First-principles data

GGA-PBEsol gives the band of the torsion of CH3 bonded to N (mixed with the skeletal bend at N bonded to two C and Si; one mode per cell) at the reacting site after the step Hf-O-H* + SiH(NMe2)3 → Hf-O-SiH(NMe2)2* + HNMe2 (earlier: HfCl4 binds at O-H and loses Cl as HCl, then H2O replaces the grafted group's Cl with OH, releasing HCl (three times)) on hydroxylated α-cristobalite SiO2(101) (single silanols, 4.9 OH/nm²) (in-plane cell area of 1.6 nm²) (remark: not checked against measurements; the product may have lower forms; rough, from few k-points) an infrared intensity (per cell, summed over both in-plane directions) of 7.8 km/mol.

DD-PBE0 on HSE06 geometries predicts that Zn on Al's site next to a vacancy of Al in alpha-Al2O3 (R-3c) (charge -1, spin 3/2, about C1 symmetry, nucleus: Al with 6 O at 1.82 to 2.00 Å, 3.71 Å from the atom with the most spin, mean of 2 alike) (remark: the ground state is unsure) has a quadrupole coupling eQVzz/h of ²⁷Al of 3.38 MHz and a net spin on the atom (in its Voronoi cell) of -0.007 electrons.

r²SCAN gives the recoil ejection of HfBr from the surface of hydroxylated m-HfO2(-111) (terminal OH: 2.3 nm⁻², bridging OH: 2.3 nm⁻²) with 3.1 nm⁻² Br replacing OH (collective outward-normal kick to HfBr including bridging ligands, 5 Hf-O, 1 Hf-Br and 1 Br-Hf surface bonds, Hf 2.05 Å below the highest atom, 1.31 nm² cell, 0 K) (remark: not checked against measurements) a frozen-atom removal energy (to take neutral HfBr far away with every atom frozen) of 21.05 eV.

HSE predicts that the Be_Al–Sc_Al complex in AlN (charge +1, spin 1, about C1 symmetry, nucleus: Al with 4 N at 1.86 to 1.89 Å, 1.89 Å from the atom with the most spin) (remark: the isotropic part lacks core polarization) has a principal ²⁷Al hyperfine value (smallest in size) of -12.8 MHz, a principal ²⁷Al hyperfine value (middle in size) of -14.0 MHz and a principal ²⁷Al hyperfine value (largest in size) of -14.2 MHz.

DD-PBE0 on HSE06 geometries gives the C_Si–Ga_Si complex in 4H-SiC (4H polytype, charge 0, spin 1/2, on the hexagonal site of Si and the quasi-cubic site of Si, about Cs symmetry, nucleus: C with 1 C at 1.59 Å, 2 Si at 1.93 Å and 1 Ga at 2.20 Å, with the most spin) an isotropic ¹³C hyperfine coupling a of 40.6 MHz, an axial ¹³C hyperfine coupling b (A∥ = a + 2b) of 36.8 MHz and a net spin on the atom (in its Voronoi cell) of 0.380 electrons.

rev-vdW-DF2 predicts that CH3CCH on the Al/Ru-terminated (110) surface of RuAl (remark: this method missed its lab check) has an adsorption energy (negative if bound) of -3.05 eV and a formation energy (against CH4(g) and H2(g)) of 1.79 eV.

RPBE//r2SCAN+rVV10 predicts that the reaction SiCl3* → SiCl2* + Cl* (further dissociation; following Si2Cl6 → SiCl3* + SiCl3*; the grafted Si is bonded to one Si of the surface; SiCl3 = trichlorosilyl) on bare Si(100), with buckled dimers (p(2×2)) (A = 1.18 nm² per surface cell) (remark: not checked against measurements) has a reaction energy of -0.37 eV and a reaction energy (to the product, at the best site found) of -0.68 eV.

harmonic transition-state theory on r2SCAN+rVV10//rev-vdW-DF2 gives the reaction Ru(Me-amd)2(CO)2* → Ru(CH3NC(CH3)NCH2)(Me-amd)(CO)2* + H* on Ru(0001) precovered with 5.0 H per nm² (1.59 nm² cell, Me-amd: N,N'-dimethylacetamidinate) (remark: the same calculation in rev-vdW-DF2 missed its lab check on clean surfaces' barriers; the search may have missed a lower arrangement of the layer; may be too fast, as any rise to the separated fragments isn't counted) a log10 of the forward rate constant in s⁻¹ (200 °C) of 9.3, a log10 of the forward rate constant in s⁻¹ (300 °C) of 10.0 and a log10 of the forward rate constant in s⁻¹ (400 °C) of 10.5.

HSE gives the Ta_Zr–Y_Zr complex in monoclinic ZrO2 (charge -1, spin 1/2, about C1 symmetry, nucleus: O with 1 Zr at 2.01 Å, 1 Ta at 2.03 Å and 1 Y at 2.29 Å, 2.03 Å from the atom with the most spin) a net p spin on the atom (in its PAW sphere) of -0.001 electrons.

RPBE ΔSCF on r2SCAN+rVV10 geometries gives a C atom (bonded to 3 H and C; one of 2 alike) of intact adsorbed iPrOH on clean C54-TiSi2(001) (θ = 0.64 nm⁻²) (remark: not checked against measurements; the thin slab distorts; the surface is metastable, as it has a lower form; the hole is probably overscreened in this small cell) a core-level C 1s binding-energy shift (relative to C bonded to 3 H and C in gaseous iPrOH, a mean over 2 such atoms, after adding the adsorbate-free surface's work function) of -0.83 eV.

optB88-vdW//rev-vdW-DF2 predicts that the elementary step H2O2_ad → 2 OH_ad on Ir(111) with a Cl precoverage of 7.8 × 10¹⁴ atoms/cm² (in-plane cell area 1.03 nm²) (remark: the same calculation in rev-vdW-DF2 missed its lab check on clean surfaces' barriers; the saddle has no imaginary mode on a rigid slab; the layer rearranges into a higher form than its reference, and a lower one may exist; the search may have missed a lower arrangement of the layer; the saddle is mainly another motion than the bond's breaking) has an energy of the transition state less that on the clean surface, both relative to the gas of 0.09 eV.

ωB97M-V/SMD//B3LYP-D4 predicts that the B-O bond-breaking reaction of water with the borosilicate glass model B(OH)2-OSi(OH)3 in aqueous solution (aided by H3PO4) (3 added explicit waters, c(etchant) = 1 mol/L, along the associative path) (remark: this method missed its lab check) has an electronic energy of the product complex relative to the separated reactants of -53.0 kJ/mol.

optB88-vdW//rev-vdW-DF2 predicts that the reaction SiH3Cl* → SiH3* + Cl* on Si-terminated NiSi2(111) precovered with 5.2 CH2CHCH2 per nm² (in-plane cell area 1.15 nm²) (remark: the same calculation in rev-vdW-DF2 missed its lab check on clean surfaces' barriers; the layer has a lower arrangement that the search missed; the surface itself rearranges; the layer rearranges into a higher form than its reference, and a lower one may exist; the search may have missed a lower arrangement of the layer; only an estimate, as no saddle converged) has an energy of the transition state relative to the gas-phase reactant of 1.88 eV and an energy of the transition state less that on the clean surface, both relative to the gas of 1.63 eV.

r2SCAN on HSE06 geometries predicts that N on Ge's site next to a vacancy of Ge in diamond-cubic Ge (Fd-3m) (at the measured lattice, charge -2, spin 1/2, about Cs symmetry, nucleus: Ge with 4 Ge at 2.45 to 2.47 Å, 4.28 Å from the atom with the most spin, mean of 2 alike) (remark: probably depends on the cell's size; sensitive to the k-mesh) has a net spin on the atom (in its Voronoi cell) of 0.021 electrons.

TASK gives interstitial O near the interface of ZrO2/SiO2 on Si(001) (0.2 Å into the amorphous SiO2 from interface 3, the second interface of SiO2 with ZrO2, bonded to 1 O + 2 Zr at charge 0, bonded to 2 Zr at charge -2) (remark: one site in one model; the defect moves or rebonds away from this site; not converged with the cell's size; its depth differs with its charge; the same calculation in HSE06 missed its lab check) an effective correlation energy U (charge -1) of -0.30 eV.

LC-ωPBE-D3(BJ)/SMD//B3LYP-D4 with no outer waters gives the aqueous equilibrium [Sn(C2H8NO)(OH)(H2O)3]²⁺ + C2H7NO ⇌ [Sn(C2H8NO)2(OH)2]²⁺ + 2 H2O (ligand, in any protonation state: ethanolamine) (remark: the same calculation in ωB97M-V/SMD missed its lab check; the method's mean absolute error on like measurements is 10.4 log units) a log10 of the binding constant at 25 °C of 8.6.

r2SCAN+rVV10//rev-vdW-DF2 predicts that the reaction AlCl3* → AlCl2* + Cl* on Al-terminated γ-TiAl(110) precovered with 3.7 CH3CH(CH3)O per nm² (1.37 nm² cell) (remark: the same calculation in rev-vdW-DF2 missed its lab check on clean surfaces' barriers; the layer rearranges into a higher form than its reference, and a lower one may exist; an adsorbed state may be short-lived; the search may have missed a lower arrangement of the layer; no saddle, as the path falls straight to the products; the slab's lower magnetic state isn't used) has an energy of the proposed path's top above the adsorbed reactant of 0.08 eV.

r²SCAN gives the v_O–H_i complex in romarchite (SnO) (charge +1, Cs but nearly D2d symmetry, local vibrational mode: the 2nd highest of 3) (remark: the H fills the vacancy; less sure, as it changed much in a smaller cell) an isotope shift of the harmonic wavenumber (D in place of the defect's H) of -226.8 cm-1 and a harmonic H/D wavenumber ratio (D in place of the defect's H) of 1.361.

r²SCAN predicts that InAs (F-43m) (stretched along [100] with all other stress components relaxed to a constant 4 GPa hydrostatic pressure, stress and strain in excess of their hydrostatic values) has a distance between the In-As neighbours that the load stretches most (at 0% tensile strain) of 2.593 Å, a distance between the In-As neighbours that the load stretches most (at 1% tensile strain) of 2.595 Å, a distance between the In-As neighbours that the load stretches most (at 2.5% tensile strain) of 2.598 Å, a distance between the In-As neighbours that the load stretches most (at 5% tensile strain) of 2.605 Å, a distance between the In-As neighbours that the load stretches most (at 7.5% tensile strain) of 2.614 Å and a distance between the In-As neighbours that the load stretches most (at 10% tensile strain) of 2.624 Å.

rev-vdW-DF2 on r2SCAN+rVV10 geometries gives single V atom on freestanding 1T-PtS2 monolayer with one S vacancy in the top S layer (remark: not checked against measurements; a trap on the path costs more to leave; from below, a trap on the path costs more to leave) a barrier to pass through the sheet from where it lands (from above) of 1.30 eV and a barrier to pass through the sheet from where it lands (from below) of 0.82 eV.